Relaxed structures from a DFT study of SiClF3 adsorbed on Si-terminated tetragonal WSi2(112) precovered with 9.6 F per nm²

They can include metastable forms and reference structures, such as a clean host or a free molecule. Learned potentials proposed many of the starting structures, and made any amorphous part.

A slab (ClF15Si61W24), relaxed in rev-vdW-DF2 with the first 48 atoms held:
101
Lattice="12.8777 0 0 -3.2607 9.6582 0 0 0 27.5" pbc="T T F"
Si 3.079 3.092 6
Si 9.518 3.092 6
Si -0.154 6.311 6
Si 6.285 6.311 6
Si 3.051 9.531 6
Si 9.49 9.531 6
Si 5.51 2.3 6.67
Si 11.949 2.3 6.67
Si 2.276 5.519 6.67
Si 8.715 5.519 6.67
Si -0.957 8.739 6.67
Si 5.482 8.739 6.67
W 1.479 1.485 7.322
W 7.918 1.485 7.322
W 4.685 4.705 7.322
W 11.124 4.705 7.322
W 1.451 7.924 7.322
W 7.89 7.924 7.322
Si 3.887 0.671 7.973
Si 10.326 0.671 7.973
Si 0.654 3.89 7.973
Si 7.093 3.89 7.973
Si 3.86 7.109 7.973
Si 10.299 7.109 7.973
Si 3.085 3.098 8.643
Si 9.524 3.098 8.643
Si -0.148 6.317 8.643
Si 6.29 6.317 8.643
Si 3.057 9.537 8.643
Si 9.496 9.537 8.643
W 5.493 2.283 9.294
W 11.932 2.283 9.294
W 2.26 5.503 9.294
W 8.699 5.503 9.294
W -0.973 8.722 9.294
W 5.465 8.722 9.294
Si 1.462 1.468 9.946
Si 7.901 1.468 9.946
Si 4.668 4.688 9.946
Si 11.107 4.688 9.946
Si 1.435 7.907 9.946
Si 7.874 7.907 9.946
Si 3.893 0.676 10.616
Si 10.332 0.676 10.616
Si 0.66 3.896 10.616
Si 7.099 3.896 10.616
Si 3.866 7.115 10.616
Si 10.304 7.115 10.616
W 3.057 3.084 11.233
W 9.495 3.088 11.249
W 3.045 9.521 11.225
W 9.498 9.513 11.223
W -0.16 6.312 11.267
W 6.295 6.325 11.312
Si 2.267 5.512 11.879
Si -0.953 8.748 11.882
Si 5.497 8.732 11.908
Si 5.487 2.274 11.968
Si 11.944 2.289 11.971
Si 8.697 5.499 12.006
Si 7.928 7.945 12.608
Si 7.873 1.481 12.742
Si 4.62 4.645 12.692
Si 11.115 4.706 12.707
Si 1.437 1.459 12.79
Si 1.422 7.888 12.785
W 3.875 7.138 13.141
W 10.363 7.164 13.149
W 3.912 0.688 13.191
W 10.371 0.688 13.191
W 0.686 3.919 13.162
W 7.072 3.933 13.191
Si 9.608 3.044 13.788
Si 3.028 3.085 13.799
Si 3.001 9.506 13.779
Si 9.476 9.476 13.782
Si -0.19 6.249 13.855
Si 6.036 6.155 13.992
Si 2.385 5.577 14.496
Si -0.905 8.847 14.508
Si 5.316 9.092 14.517
Si 8.564 4.829 14.943
F 9.487 6.233 15.047
F -0.332 2.879 15.056
F 6.033 2.851 15.107
Si 11.401 1.634 15.345
F 6.834 6.83 15.288
Si 4.838 1.669 15.363
F 2.269 5.488 16.106
F -1.024 8.725 16.113
F 5.209 9.064 16.122
F 12.291 0.689 16.32
F 5.613 0.703 16.398
F 3.872 2.463 16.39
F 10.49 2.363 16.46
F 8.37 4.548 16.495
F -1.017 5.34 16.596
Si -0.523 5.173 18.101
Cl 0.566 3.498 18.293
F 0.323 6.452 18.464
F 11.073 5.127 19.015

A slab (ClF15Si61W24), relaxed in rev-vdW-DF2 with the first 48 atoms held:
101
Lattice="12.8777 0 0 -3.2607 9.6582 0 0 0 27.5" pbc="T T F"
Si 3.079 3.092 6
Si 9.518 3.092 6
Si -0.154 6.311 6
Si 6.285 6.311 6
Si 3.051 9.531 6
Si 9.49 9.531 6
Si 5.51 2.3 6.67
Si 11.949 2.3 6.67
Si 2.276 5.519 6.67
Si 8.715 5.519 6.67
Si -0.957 8.739 6.67
Si 5.482 8.739 6.67
W 1.479 1.485 7.322
W 7.918 1.485 7.322
W 4.685 4.705 7.322
W 11.124 4.705 7.322
W 1.451 7.924 7.322
W 7.89 7.924 7.322
Si 3.887 0.671 7.973
Si 10.326 0.671 7.973
Si 0.654 3.89 7.973
Si 7.093 3.89 7.973
Si 3.86 7.109 7.973
Si 10.299 7.109 7.973
Si 3.085 3.098 8.643
Si 9.524 3.098 8.643
Si -0.148 6.317 8.643
Si 6.29 6.317 8.643
Si 3.057 9.537 8.643
Si 9.496 9.537 8.643
W 5.493 2.283 9.294
W 11.932 2.283 9.294
W 2.26 5.503 9.294
W 8.699 5.503 9.294
W -0.973 8.722 9.294
W 5.465 8.722 9.294
Si 1.462 1.468 9.946
Si 7.901 1.468 9.946
Si 4.668 4.688 9.946
Si 11.107 4.688 9.946
Si 1.435 7.907 9.946
Si 7.874 7.907 9.946
Si 3.893 0.676 10.616
Si 10.332 0.676 10.616
Si 0.66 3.896 10.616
Si 7.099 3.896 10.616
Si 3.866 7.115 10.616
Si 10.304 7.115 10.616
W 3.056 3.084 11.233
W 9.495 3.089 11.249
W 3.045 9.521 11.225
W 9.498 9.514 11.223
W -0.16 6.312 11.267
W 6.295 6.325 11.312
Si 2.267 5.513 11.879
Si -0.953 8.747 11.882
Si 5.497 8.732 11.908
Si 5.487 2.274 11.968
Si 11.944 2.289 11.971
Si 8.697 5.499 12.006
Si 7.928 7.945 12.608
Si 7.873 1.48 12.742
Si 4.62 4.645 12.692
Si 11.115 4.706 12.706
Si 1.437 1.459 12.79
Si 1.422 7.888 12.785
W 3.875 7.137 13.141
W 10.363 7.164 13.149
W 3.911 0.688 13.191
W 10.371 0.688 13.191
W 0.686 3.919 13.162
W 7.072 3.933 13.191
Si 9.608 3.044 13.788
Si 3.028 3.084 13.799
Si 3.001 9.506 13.779
Si 9.476 9.476 13.782
Si -0.19 6.249 13.855
Si 6.036 6.155 13.992
Si 2.388 5.575 14.496
Si -0.906 8.848 14.508
Si 5.316 9.092 14.517
Si 8.563 4.829 14.942
F 9.487 6.233 15.047
F -0.333 2.88 15.057
F 6.033 2.851 15.107
Si 11.401 1.634 15.345
F 6.835 6.83 15.288
Si 4.838 1.669 15.363
F 2.271 5.484 16.106
F -1.025 8.726 16.113
F 5.209 9.065 16.122
F 12.291 0.69 16.32
F 5.613 0.703 16.398
F 3.872 2.463 16.39
F 10.489 2.362 16.46
F 8.371 4.549 16.495
F -1.021 5.349 16.592
Si -0.522 5.197 18.097
Cl 0.546 3.511 18.305
F 0.339 6.47 18.44
F 11.076 5.178 19.017

A slab (ClF15Si61W24), relaxed in rev-vdW-DF2 with the first 48 atoms held:
101
Lattice="12.8777 0 0 -3.2607 9.6582 0 0 0 27.5" pbc="T T F"
Si 3.079 3.092 6
Si 9.518 3.092 6
Si -0.154 6.311 6
Si 6.285 6.311 6
Si 3.051 9.531 6
Si 9.49 9.531 6
Si 5.51 2.3 6.67
Si 11.949 2.3 6.67
Si 2.276 5.519 6.67
Si 8.715 5.519 6.67
Si -0.957 8.739 6.67
Si 5.482 8.739 6.67
W 1.479 1.485 7.322
W 7.918 1.485 7.322
W 4.685 4.705 7.322
W 11.124 4.705 7.322
W 1.451 7.924 7.322
W 7.89 7.924 7.322
Si 3.887 0.671 7.973
Si 10.326 0.671 7.973
Si 0.654 3.89 7.973
Si 7.093 3.89 7.973
Si 3.86 7.109 7.973
Si 10.299 7.109 7.973
Si 3.085 3.098 8.643
Si 9.524 3.098 8.643
Si -0.148 6.317 8.643
Si 6.29 6.317 8.643
Si 3.057 9.537 8.643
Si 9.496 9.537 8.643
W 5.493 2.283 9.294
W 11.932 2.283 9.294
W 2.26 5.503 9.294
W 8.699 5.503 9.294
W -0.973 8.722 9.294
W 5.465 8.722 9.294
Si 1.462 1.468 9.946
Si 7.901 1.468 9.946
Si 4.668 4.688 9.946
Si 11.107 4.688 9.946
Si 1.435 7.907 9.946
Si 7.874 7.907 9.946
Si 3.893 0.676 10.616
Si 10.332 0.676 10.616
Si 0.66 3.896 10.616
Si 7.099 3.896 10.616
Si 3.866 7.115 10.616
Si 10.304 7.115 10.616
W 3.056 3.084 11.232
W 9.495 3.089 11.249
W 3.045 9.521 11.225
W 9.498 9.514 11.224
W -0.16 6.312 11.267
W 6.295 6.325 11.312
Si 2.266 5.512 11.881
Si -0.952 8.748 11.88
Si 5.497 8.732 11.908
Si 5.487 2.274 11.966
Si 11.944 2.29 11.972
Si 8.697 5.499 12.006
Si 7.928 7.945 12.608
Si 7.874 1.48 12.742
Si 4.62 4.645 12.692
Si 11.115 4.706 12.707
Si 1.436 1.459 12.79
Si 1.422 7.888 12.786
W 3.874 7.137 13.142
W 10.363 7.165 13.148
W 3.912 0.688 13.189
W 10.371 0.689 13.192
W 0.686 3.919 13.163
W 7.072 3.932 13.19
Si 9.608 3.043 13.788
Si 3.029 3.083 13.798
Si 3.002 9.505 13.779
Si 9.475 9.477 13.784
Si -0.19 6.248 13.855
Si 6.036 6.154 13.993
Si 2.392 5.569 14.503
Si -0.906 8.85 14.5
Si 5.317 9.092 14.517
Si 8.562 4.828 14.938
F 9.481 6.234 15.043
F 6.038 2.85 15.103
F -0.337 2.881 15.073
F 6.833 6.827 15.292
Si 11.399 1.637 15.353
Si 4.842 1.669 15.36
F 2.278 5.467 16.109
F -1.018 8.721 16.108
F 5.21 9.062 16.122
F 12.284 0.687 16.327
F 5.617 0.703 16.396
F 3.879 2.466 16.386
F 10.474 2.355 16.462
F 8.372 4.547 16.492
F -1.048 5.433 16.595
Si -1.059 5.946 18.104
F 0.201 6.87 18.301
Cl 10.114 6.937 18.471
F -0.922 4.683 19.034

A slab (ClF15Si61W24), relaxed in rev-vdW-DF2 with the first 48 atoms held:
101
Lattice="12.8777 0 0 -3.2607 9.6582 0 0 0 27.5" pbc="T T F"
Si 3.079 3.092 6
Si 9.518 3.092 6
Si -0.154 6.311 6
Si 6.285 6.311 6
Si 3.051 9.531 6
Si 9.49 9.531 6
Si 5.51 2.3 6.67
Si 11.949 2.3 6.67
Si 2.276 5.519 6.67
Si 8.715 5.519 6.67
Si -0.957 8.739 6.67
Si 5.482 8.739 6.67
W 1.479 1.485 7.322
W 7.918 1.485 7.322
W 4.685 4.705 7.322
W 11.124 4.705 7.322
W 1.451 7.924 7.322
W 7.89 7.924 7.322
Si 3.887 0.671 7.973
Si 10.326 0.671 7.973
Si 0.654 3.89 7.973
Si 7.093 3.89 7.973
Si 3.86 7.109 7.973
Si 10.299 7.109 7.973
Si 3.085 3.098 8.643
Si 9.524 3.098 8.643
Si -0.148 6.317 8.643
Si 6.29 6.317 8.643
Si 3.057 9.537 8.643
Si 9.496 9.537 8.643
W 5.493 2.283 9.294
W 11.932 2.283 9.294
W 2.26 5.503 9.294
W 8.699 5.503 9.294
W -0.973 8.722 9.294
W 5.465 8.722 9.294
Si 1.462 1.468 9.946
Si 7.901 1.468 9.946
Si 4.668 4.688 9.946
Si 11.107 4.688 9.946
Si 1.435 7.907 9.946
Si 7.874 7.907 9.946
Si 3.893 0.676 10.616
Si 10.332 0.676 10.616
Si 0.66 3.896 10.616
Si 7.099 3.896 10.616
Si 3.866 7.115 10.616
Si 10.304 7.115 10.616
W 3.056 3.084 11.232
W 9.495 3.088 11.249
W 3.045 9.52 11.225
W 9.498 9.514 11.224
W -0.16 6.312 11.267
W 6.295 6.325 11.312
Si 2.266 5.512 11.881
Si -0.953 8.748 11.88
Si 5.496 8.732 11.908
Si 5.487 2.274 11.966
Si 11.944 2.289 11.972
Si 8.697 5.499 12.006
Si 7.928 7.945 12.608
Si 7.874 1.48 12.742
Si 4.62 4.645 12.692
Si 11.115 4.706 12.706
Si 1.436 1.459 12.791
Si 1.423 7.888 12.785
W 3.874 7.137 13.142
W 10.363 7.165 13.148
W 3.912 0.688 13.189
W 10.371 0.688 13.192
W 0.686 3.919 13.164
W 7.072 3.932 13.19
Si 9.608 3.043 13.788
Si 3.028 3.084 13.798
Si 3.002 9.505 13.779
Si 9.476 9.477 13.784
Si -0.19 6.249 13.855
Si 6.036 6.154 13.993
Si 2.391 5.571 14.503
Si -0.903 8.846 14.5
Si 5.317 9.092 14.518
Si 8.562 4.827 14.937
F 9.48 6.235 15.041
F -0.337 2.882 15.073
F 6.039 2.85 15.103
F 6.832 6.827 15.292
Si 11.399 1.636 15.353
Si 4.842 1.669 15.36
F 2.277 5.468 16.11
F -1.013 8.718 16.108
F 5.21 9.062 16.122
F 12.286 0.686 16.326
F 5.617 0.703 16.395
F 3.88 2.466 16.386
F 10.473 2.352 16.462
F 8.373 4.547 16.492
F -1.07 5.429 16.602
Si -1.101 5.94 18.111
F 0.172 6.84 18.333
Cl 10.084 6.963 18.449
F -1.006 4.673 19.041

A slab (ClF15Si61W24), relaxed in rev-vdW-DF2 with the first 48 atoms held:
101
Lattice="12.8777 0 0 -3.2607 9.6582 0 0 0 27.5" pbc="T T F"
Si 3.079 3.092 6
Si 9.518 3.092 6
Si -0.154 6.311 6
Si 6.285 6.311 6
Si 3.051 9.531 6
Si 9.49 9.531 6
Si 5.51 2.3 6.67
Si 11.949 2.3 6.67
Si 2.276 5.519 6.67
Si 8.715 5.519 6.67
Si -0.957 8.739 6.67
Si 5.482 8.739 6.67
W 1.479 1.485 7.322
W 7.918 1.485 7.322
W 4.685 4.705 7.322
W 11.124 4.705 7.322
W 1.451 7.924 7.322
W 7.89 7.924 7.322
Si 3.887 0.671 7.973
Si 10.326 0.671 7.973
Si 0.654 3.89 7.973
Si 7.093 3.89 7.973
Si 3.86 7.109 7.973
Si 10.299 7.109 7.973
Si 3.085 3.098 8.643
Si 9.524 3.098 8.643
Si -0.148 6.317 8.643
Si 6.29 6.317 8.643
Si 3.057 9.537 8.643
Si 9.496 9.537 8.643
W 5.493 2.283 9.294
W 11.932 2.283 9.294
W 2.26 5.503 9.294
W 8.699 5.503 9.294
W -0.973 8.722 9.294
W 5.465 8.722 9.294
Si 1.462 1.468 9.946
Si 7.901 1.468 9.946
Si 4.668 4.688 9.946
Si 11.107 4.688 9.946
Si 1.435 7.907 9.946
Si 7.874 7.907 9.946
Si 3.893 0.676 10.616
Si 10.332 0.676 10.616
Si 0.66 3.896 10.616
Si 7.099 3.896 10.616
Si 3.866 7.115 10.616
Si 10.304 7.115 10.616
W 3.057 3.084 11.228
W 9.495 3.09 11.25
W 3.045 9.521 11.226
W 9.497 9.513 11.224
W -0.16 6.311 11.269
W 6.296 6.325 11.311
Si 2.258 5.518 11.884
Si -0.945 8.74 11.885
Si 5.497 8.732 11.908
Si 5.488 2.272 11.965
Si 11.943 2.291 11.972
Si 8.697 5.501 12.007
Si 7.93 7.944 12.606
Si 7.871 1.48 12.74
Si 4.622 4.644 12.679
Si 11.114 4.707 12.707
Si 1.432 1.46 12.778
Si 1.421 7.882 12.808
W 3.879 7.135 13.14
W 10.363 7.165 13.149
W 3.912 0.691 13.19
W 10.368 0.69 13.192
W 0.688 3.916 13.163
W 7.069 3.933 13.19
Si 9.603 3.046 13.788
Si 3.035 3.067 13.789
Si 2.997 9.498 13.779
Si 9.461 9.483 13.78
Si -0.199 6.234 13.869
Si 6.041 6.156 13.988
Si 2.52 5.457 14.494
Si -0.999 8.95 14.502
Si 5.314 9.091 14.517
Si 8.554 4.831 14.941
F -0.342 2.883 15.075
F 6.032 2.873 15.089
F 9.493 6.226 15.053
F 6.847 6.838 15.278
Si 11.386 1.64 15.354
Si 4.855 1.671 15.358
F 2.45 5.311 16.102
F -1.169 8.865 16.107
F 5.211 9.054 16.122
F 12.259 0.691 16.334
F 5.669 0.739 16.392
F 3.881 2.449 16.386
F 10.463 2.374 16.455
F 8.354 4.553 16.494
F 1.286 7.731 16.877
Cl -0.759 5.615 17.237
Si 0.533 6.959 18.035
F 1.591 6.219 18.933
F -0.249 8 18.919
